First-principles data

vdW-DF3-opt2 gives the (110) surface of GaAl4N5 (I4/m) (18.3 Å film) an E_vac − E_VBM of 5.38 eV.
TM predicts that the point defect Se_{W}[0] (next to 6 S) in hexagonal ordered W0.5Mo0.5S0.5Se1.5 (P-6m2, no. 187) (36-atom cell, chemical potentials of the pure elements) (remark: doubtful: it includes the strain energy of another functional's geometry) has an E_f of 5.07 eV.
r2SCAN meta-GGA gives Cr substituting for Re in Cs3ReO4 (Imm2) (1 in 4) a net spin magnetisation per cell of 1 μ_B and a maximum spin magnetic moment on a single atom of 0.809 μ_B.
HSE06+D3 predicts that monoclinic indium(III) telluride (C2/m, no. 12) has an average interlayer spacing of 7.598 Å.
DFT (PBEsol) gives the (101) facet of rutile tungsten dioxide (t_film = 4.7 Å) a work function of 3.88 eV. Measurements on WO2 (P21/c) find a work function of 4.95 eV.
DFT (PBEsol) gives Al substituting for Ge in a sheet of SnGeTe3 (1 in 6) a substitution energy E_sub of -0.46 eV.
HSE06 hybrid DFT predicts that the (010) facet of orthorhombic Si4C3Ge (Pmn21, no. 31) (t_film = 11.5 Å) has a calculated VBM–CBM gap of 0.00 eV.
PET-OMat-S+D3(BJ) (machine-learned potential) gives the point defect Ga_{Cd} (site 2 of 2) in rhombohedral AcCd2BiO6 (R3, no. 146) (on 1 of 6 sublattice sites) a substitution energy E_sub of -1.85 eV.
DFT (PBEsol) gives the point defect Ta_{W}[0] in trigonal ordered TaW0.5Mo0.5C2 (P3m1, no. 156) (32-atom host supercell) an electronic DOS in a window of about ±0.4 eV centered on the Fermi energy of 0.530 states/eV per atom.
HSE06 hybrid DFT gives the (101) facet of tetragonal WPt5Zn4 (P4/mmm, no. 123) (t_film = 8.3 Å) a calculated VBM–CBM gap of 0.00 eV.
r2SCAN meta-GGA predicts that the point defect Cd_{In} (site 1 of 2) in monoclinic ordered In0.6Ga0.4P0.4Sb0.6 (C2, no. 5) (on 1 of 9 sublattice sites) has a unit-cell edge length a of 13.69 Å, a cell length b of 6.108 Å, a c-axis length of 9.614 Å, a mean distance between the dopant and its 4 nearest neighbours of 2.689 Å and a ΔV/V (per-atom volumes) of -0.223 %.
r2SCAN+SOC predicts that the (110) surface of W5Mo (C2/m) (9.0 Å film) (remark: doubtful: it includes the strain energy of another functional's geometry) has a surface energy σ of 4.00 J/m2.